DFT results

Calculations on RbScPuBr6 [P-31c] with r2SCAN+rVV10 yield a NV (300 K) of 5.1e+20 cm^-3 and a separation of the two highest valence bands in the VBM spin channel of 0.00 eV.
With HSE06, we obtain for RhFeTl2O6 [#146] a calculated bandgap of 0.94 eV.
With r²SCAN, we obtain for YYb2SbO6 [#14] a Fermi-level density of states g(EF) in the presence of SOC of 0.80 per eV per atom.
With r²SCAN, we obtain for InAu4 [#12] a Bader volume averaged over Au sites of 19.0 Å³ and a Bader volume averaged over In sites of 15.2 Å³.
With r²SCAN, we obtain for Ga12Pt7Ca2 [#174] (remark: metallic, and in good metals electrons carry most of the heat) a bulk/shear modulus ratio of 2.94, a vl of 4.11 km s⁻¹, a transverse wave speed cT of 1.99 km s⁻¹, an average sound velocity of 2.23 km s⁻¹, a Debye characteristic temperature of 258 K and a κph,min of 0.68 W m⁻¹ K⁻¹.
Calculations on RhY3Se2 [#71] with r²SCAN (remark: metallic, and in good metals electrons carry most of the heat) yield a bulk/shear modulus ratio of 1.97, a vl of 4.60 km s⁻¹, a transverse wave speed cT of 2.53 km s⁻¹, an average sound velocity of 2.82 km s⁻¹, a Debye characteristic temperature of 290 K and a κph,min of 0.64 W m⁻¹ K⁻¹.
Calculations on Bi2Sr3Se6 [#166] with HSE06 yield a calculated bandgap of 1.24 eV.
Calculations on InAuZr2 [#139] with r²SCAN yield an unscreened intraband plasma energy of 4.35 eV, a lowest-energy plasmon of 13.25 eV, a fraction of incident sunlight absorbed by an opaque specimen of 43 %, a visible light transmission (VLT) through a 10 nm film of 36 % and an average interband ε₂ between 800 and 2500 nm of 33.